Calculated properties

PBE+D3 predicts that neutral In on the Ga site (In_Ga) (site 2 of 2) in ordered In0.5Ga0.25Al0.25N (P3m1) (48-atom cell, μi = μi(pure element)) (remark: doubtful: it includes the strain energy of another functional's geometry) has a formation energy E_f of 1.09 eV. LDA predicts that a film, in (100) orientation, of HfO2 (about 9 Å thick, with tin in place of the outermost hafnium) has an electron affinity χ of 5.51 eV. PBEsol gives AuCdSb(110) (F-43m) (11.8 Å thick layer) (remark: doubtful: it includes the strain energy of another functional's geometry) an E_surf of 0.63 J m-2. PBE predicts that FeB-type HfSi(100) (3.4 Å thick layer) has a mean nearest-neighbour distance of 2.548 Å, a film thickness measured between the outermost atomic centers of 1.945 Å and a minimum nearest-neighbour distance of 2.481 Å.